First-principles data

## Rb5CuSe3 (P-62m), +2% biaxial strain in the (11-20) plane
HSE06 hybrid DFT results
theoretical minimum direct energy gap: 1.305 eV

## cubic perovskite CsCdF3 (Pm-3m), +2% uniaxial strain along [110]
r2SCAN meta-GGA results
E_strained − E_unstrained: 1.301 meV per atom
σ (uniaxial, tension positive): 1.339 GPa

## silicon disulfide (P3221, #154)
MACE-MPA-0 (machine-learned potential) results
incompressibility: 33 GPa

## NbTi2N3 (P-3m1, #164), uniaxial strain ε = -1.5% along [0001]
DFT (PBE) results
cell volume per atom: 9.9 Å³ per atom

## Mg3Na2P2S (P4/mmm)
r2SCAN meta-GGA results
wavenumber of the lowest-lying optical phonon at the Brillouin zone centre (negative if imaginary): 96.52 1/cm

## SiSn (P63mc)
DFT (PBE) results
formation energy from the elements: 0.19 eV atom⁻¹

## ordered Ga0.25Al0.75As (Amm2, #38), (100) plane strained biaxially by +2.4%
GFN1-xTB (tight binding) results
remark: without LO-TO splitting
highest Γ-point phonon frequency: 330 1/cm

## face-centered cubic titanium
DFT (PBEsol) results
incompressibility: 114 GPa
observed: Ti (P63/mmc): bulk modulus 107.7 GPa (293 K)

## niobium phosphide (P-6m2, #187)
DFT (PBEsol) results
cell volume per atom: 15.6 Å³ per atom

## Ga5PAs4 (I-4), -0.75% biaxial strain in the (001) plane
DFT (PBE) results
cell volume per atom: 22.9 Å³ per atom

## ordered Hg0.8Cd0.2Te (Imm2, #44)
MACE-MPA-0+D3(BJ) (machine-learned potential) results
shear modulus (VRH average): 12.43 GPa
aggregate Young's modulus Y (VRH): 33.69 GPa
Poisson's ratio νH in the Hill approximation: 0.356
speed of sound (longitudinal, polycrystalline): 2.756 km/s
isotropic aggregate VS: 1.304 km/s
θD from elastic constants: 133.2 K
observed: Hg0.8Cd0.2Te (alloy, F-43m): Young's modulus 48.1 GPa (single crystal, (111) face, Bridgman-grown)

## tritungsten carbide (Pnma, #62), (010) plane strained biaxially by -0.8%
LAK results
mean density of states in a window of roughly ±0.4 eV centred on EF: 0.365 states/eV per atom

## Nb2SnMgO8 (Amm2, #38)
DFT (PBE) results
cell volume per atom: 14.2 Å³ per atom

## Sc2Te3 (R-3m)
PBE+D3(BJ) results
incompressibility: 34 GPa

## Ti2ScYO7 (C2, #5), uniaxial strain ε = -2% along [100]
DFT (PBEsol) results
remark: doubtful
hole effective mass (harmonic mean over directions): 1.536 m_e

## Ti4HfC2N3 (R3m, #160), (0001) plane strained biaxially by +0.5%
DFT (PBEsol) results
mean density of states in a window of roughly ±0.2 eV centred on EF: 0.285 states/eV per atom
E_strained − E_unstrained: 0.876 meV per atom
average of the two in-plane principal stresses (tension taken as positive): 2.917 GPa

## ordered Ga0.5In0.5P0.5Sb0.5 (Pmm2, #25)
MACE-MPA-0 (machine-learned potential) results
θD from elastic constants: 239.0 K

## Sr2NbTiO6 (P4/mmm)
MACE-MPA-0 (machine-learned potential) results
stiffness matrix element C44: 76.35 GPa

## Zr2TiN3 (P-3m1, #164)
DFT (PBEsol) results
mean density of states in a window of roughly ±0.2 eV centred on EF: 0.340 states/eV per atom
direction-averaged ωp: 7.259 eV
Drude plasma frequency for light polarized in the basal plane: 7.080 eV
free-carrier plasma energy in the c direction: 7.604 eV
bulk resistivity × MFP, directional mean: 7.466 10⁻¹⁶ Ω m²
ab-plane ρ × λ: 7.592 10⁻¹⁶ Ω m²

## ordered Hf0.5Ti0.5Ge (Pmma, #51)
AM05 results
mean density of states in a window of roughly ±0.4 eV centred on EF: 0.549 states/eV per atom

## Cd2PbS3 (Cc, #9), uniaxial strain ε = -3.6% along [010]
DFT (PBE) results
theoretical minimum direct energy gap: 2.098 eV

## dicobalt carbide (Pnnm, #58), +1.5% shear deformation between [001] and [010]
r2SCAN meta-GGA results
mean density of states in a window of roughly ±0.2 eV centred on EF: 0.893 states/eV per atom
E_strained − E_unstrained: 0.678 meV per atom
τ: 1.625 GPa

## Cu2InGaO4 (P2/m)
DFT (PBEsol) results
cell volume per atom: 12.3 Å³ per atom

## SnTiSr2O6 (P4/mmm, #123)
DFT (PBE) results
formation energy from the elements: -2.64 eV atom⁻¹